Simulation summary

HSE06 hybrid DFT predicts that N_{O}-Sn_{Si} in alpha-quartz silica (P3_221, No. 154) (charge 0, spin 1/2, about C1 symmetry, nucleus: O with 1 Si at 1.60 Å and 1 Sn at 1.92 Å, 3.12 Å from the atom with the most spin) has a spin-up minus spin-down p occupation in the atom's PAW sphere of 0.008 electrons.